crystal & case & method & remark & isotropic ⁷³Ge hyperfine coupling a [MHz] & axial ⁷³Ge hyperfine coupling b (A∥ = a + 2b) [MHz] \\
\hline
zinc-blende SiGe & missing Si atom (v_Si), an ordered alloy, charge -2, spin 1, about C3v symmetry, nucleus: Ge with 4 Si at 2.40 to 2.41 Å, 4.1 Å from the atom with the most spin, mean of 3 alike & DD-PBE0 on HSE06 geometries & the ground state is unsure; the isotropic part lacks core polarization & -3.82 & -0.71 \\